At the DFT-HSE06 level, Ni on Si's site in 4H-SiC (space group P63mc) (4H polytype, charge +1, spin 1/2, on the hexagonal site of Si, about Cs symmetry, nucleus: C with 3 Si at 1.89 to 1.91 Å and 1 Ni at 1.92 Å, 1.92 Å from the atom with the most spin, mean of 2 alike) shows a principal ¹³C hyperfine coupling constant of smallest magnitude of 2.80 MHz, an intermediate-magnitude principal value of the ¹³C hyperfine tensor of -9.35 MHz, a largest-magnitude principal value of the ¹³C hyperfine tensor of 17.0 MHz and a core-polarization correction to the ¹³C Fermi-contact hyperfine coupling of 2.66 MHz.